At the hybrid DFT (HSE06) level, interstitial W in Al7BN8 [Cm] (an ordered alloy) (remark: this charge state isn't settled) shows a W–B nearest-neighbour bond length for charge -2 of 1.88 Å and a W–B nearest-neighbour bond length for charge -3 of 1.90 Å.